DFT results

## monoclinic Cd2Pb6SeTe7 [Pm], neutral cadmium on the lead site (site 6 of 6), 32-atom host supercell, chemical potentials taken from the elemental phases
r2SCAN+SOC results
remark: doubtful: it includes the strain energy of another functional's geometry
formation energy E_f: 0.1 eV